Compound; Symmetry; Method; Enthalpy of formation [eV per atom]
Ba2SbAt; R-3m; r2SCAN+rVV10; -1.58
triclinic C16H22La2O14P4; P-1; r2SCAN+rVV10; -1.04
triclinic C16H20Cl2CuN8O6; P-1; r2SCAN+rVV10; -0.36
tetragonal Zr4CuAg; P4/mmm; r2SCAN; -0.11
monoclinic YPdZn; C2/m; r2SCAN; -0.72
Cs4RbF5; I4/m; r2SCAN; -2.85
monoclinic Ba8RhPtAg2; P2/m; r2SCAN; -0.33
rhombohedral RbAg2Zn2Br7; R32; r2SCAN+rVV10; -0.85